First-principles data

1. atomic phosphorus incorporated interstitially just below the Al-terminated (110) facet of Al3Ti, 1.4 P atoms/nm², lowest-energy site 2.15–5 Å below the surface: rev-vdW-DF2 (remark: metastable, as a structure with a displaced host atom lies over 1 eV lower) lowest of the three vibrational frequencies of P (host atoms fixed) 277 1/cm, intermediate frequency among the three frozen-host vibrational modes of the phosphorus atom 290 1/cm, vibrational wavenumber of P in the frozen host (highest of its three modes) 334 1/cm